We ran ωB97M-V//ωB97X-D3(BJ) on gaseous Ni(dmae)2 (name: bis(2-dimethylaminoethoxo)nickel) and found that its Ni 3d share of the orbital emptied by vertical ionization is 74 %, its O 2p share of the orbital emptied by vertical ionization is 23 % and its root-mean-square radius of the orbital emptied by vertical ionization is 1.3 Å.